| formula | case | method | remark | base-10 logarithm of the equilibrium fractional coverage of the intact adsorbate at 250 °C, without reactions |
|---|---|---|---|---|
| hydroxylated monoclinic HfO2(-111), with 2.3 terminal OH and 2.3 bridging OH per nm² | tetrakis(dimethylamido)hafnium adsorbed on a full inhibitor layer of aniline (bound by aniline + OH* → C6H6N* + H2O; 4.6 per nm²), less one molecule per cell,, 1.31 nm² cell, gas at 10 Pa | transition-state theory on HSE06-D3(BJ)//r²SCAN+rVV10 | not checked against measurements; with estimated vibrations | -8.4 |